CsLiCu2Br4 (space group I222, orthorhombic) | BLYP | computed widest gap near the Fermi level: 2.407 eV | computed gap between filled and empty levels: 2.407 eV
Pd4Ag5Sn3 (space group P3m1, trigonal), As dopant on a Sn site (next to 6 Ag and 6 Sn), 1 in 12 | HSE06 hybrid DFT (remark: doubtful: it includes the strain energy of another functional's geometry) | substitution energy: -0.04 eV
Zr2ZnC, (001) film, about 9 Å thick (on the ordered crystal's own axes), with Cd for the outermost Zn | DFT (PBEsol) | mean distance to the nearest neighbour: 2.366 Å | height between the outermost atoms: 7.200 Å | distance from a replaced site to the nearest atom of the rest of the film: 2.905 Å
Re2VSe5Te (space group Cm, monoclinic) | r2SCAN+D3(BJ) | energy of formation: -0.42 eV per atom